Calculated properties

formula; space group; theory; result
intermetallic SrPtAuIn; R3m; DFT (r2SCAN); resistivity times mean free path along worst axis 30.9 ×10⁻¹⁶ Ω m²
zinc tantalum oxide ZnTaO₃; P1̄; DFT (r2SCAN); "mean Bader charge (Zn) 0.69 e; mean Bader charge (Ta) 3.04 e; mean Bader charge (O) -1.25 e"